Calculated properties

Crystal  Case  Method  Remark  Result
a-InGaZnO (In:Ga:Zn = 2:1:1)  O atom (bonded to 2 In and 1 Zn; 1.97 Å from the defect) at interstitial H (charge -1; as a hydroxyl; nearest metals Ga at 2.4 Å, In at 2.7 Å, In at 2.9 Å, Zn at 2.9 Å and In at 3.1 Å)  HSE06 on r2SCAN geometries  such values missed their lab check; a learned potential made the glass; the structure isn't a minimum in HSE06; it may ionize in a larger cell; metals trap two of the electrons, and in HSE06 such forms are almost never as stable as charge +1; includes a lasting rearrangement of the glass  quadrupole coupling C_Q of ¹⁷O 4.92 MHz
(-301) twin plane in monoclinic HfO₂  -  r2SCAN  a lower structure may exist  shortest Hf-Hf distance 3.14 Å; shortest Hf-O distance 1.96 Å; shortest O-O distance 2.43 Å